First-principles data

| Compound | Case | Functional | Remark | Result |
|---|---|---|---|---|
| In-Ga-O in the amorphous phase (In:Ga at. ratio 3:1) | O atom (bonded to 4 In; 3.31 Å from the defect) at interstitial H (charge -1; as a hydroxyl; nearest metals In at 2.6 Å, In at 2.6 Å, In at 3.2 Å, Ga at 3.2 Å and In at 3.3 Å) | HSE06 on r2SCAN geometries | such values missed their lab check; a learned potential made the glass; it may ionize in a larger cell; metals trap two of the electrons, and in HSE06 such forms are almost never as stable as charge +1 | ¹⁷O C_Q 2.54 MHz |
| In-Ga-Zn oxide (amorphous, 1:4:1 metal atomic ratio) | O atom (bonded to 3 Ga; 3.44 Å from the defect) at an O vacancy (charge +2; the missing O was bonded to 1 In and 2 Ga; nearest metals Ga at 1.7 Å, Ga at 2.1 Å, In at 2.8 Å, Zn at 3.0 Å and Ga at 3.4 Å) | r2SCAN meta-GGA | such values missed their lab check; a learned potential made the glass | ¹⁷O C_Q 6.20 MHz; η (EFG) 0.12 |
| In-Ga-Zn oxide (amorphous, 3:1:1 metal atomic ratio) | O atom (bonded to 4 In; 2.75 Å from the defect) at interstitial H (charge -1; as H on metal; nearest metals In at 2.0 Å, In at 2.0 Å, In at 2.8 Å, In at 2.9 Å and In at 3.0 Å) | r2SCAN meta-GGA | such values missed their lab check; a learned potential made the glass; usually not the lowest form at this charge; includes a lasting rearrangement of the glass | ¹⁷O C_Q 2.05 MHz; η (EFG) 0.84 |
| amorphous form of Ga2O3 | O atom (bonded to 3 Ga; 2.77 Å from the defect) at an O vacancy (charge 0; the missing O was bonded to 3 Ga; nearest metals Ga at 1.4 Å, Ga at 1.6 Å, Ga at 2.1 Å, Ga at 3.0 Å and Ga at 3.4 Å) | LAK on r2SCAN geometries | such values missed their lab check; a learned potential made the glass | ¹⁷O C_Q 6.21 MHz |
| reduced-density amorphous InGaZnO4 (ρ = 5.24 g cm⁻³) | O atom (bonded to 2 In and 2 Zn at 2.01 to 2.25 Å), defect-free, quenched sample 1 | LAK on r2SCAN geometries | such values missed their lab check; a learned potential made the glass | ¹⁷O C_Q -2.99 MHz |
| amorphous In-Ga oxide (In:Ga = 2:1) | O atom (bonded to 2 In and 2 Ga; 3.80 Å from the defect) at interstitial H (charge -1; as a hydroxyl; nearest metals Ga at 2.3 Å, In at 2.6 Å, Ga at 2.7 Å, In at 3.0 Å and Ga at 3.5 Å) | LAK on r2SCAN geometries | such values missed their lab check; a learned potential made the glass; it may ionize in a larger cell; metals trap two of the electrons, and in HSE06 such forms are almost never as stable as charge +1; includes a lasting rearrangement of the glass | ¹⁷O C_Q -1.89 MHz |
| amorphous In-Ga-Zn oxide (In:Ga:Zn = 1:1:2) | O atom (bonded to 2 In, 1 Ga and 1 Zn; 3.87 Å from the defect) at an O vacancy holding one H (charge +1; as H on metal; the missing O was bonded to 3 In and 1 Zn; nearest metals Zn at 1.9 Å, In at 2.2 Å, In at 2.3 Å, In at 2.7 Å and Zn at 3.6 Å) | HSE06 on r2SCAN geometries | such values missed their lab check; a learned potential made the glass; includes a lasting rearrangement of the glass; the sign means little, as η is near 1 | ¹⁷O C_Q 2.66 MHz |
| In-Zn-O in the amorphous phase (In:Zn at. ratio 1:3) | O atom (bonded to 2 In and 3 Zn; 2.82 Å from the defect) at interstitial H (charge -1; as H on metal; nearest metals Zn at 1.8 Å, Zn at 1.9 Å, In at 2.1 Å, Zn at 2.9 Å and Zn at 3.0 Å) | HSE06 on r2SCAN geometries | such values missed their lab check; a learned potential made the glass; usually not the lowest form at this charge; the sign means little, as η is near 1 | ¹⁷O C_Q 2.10 MHz |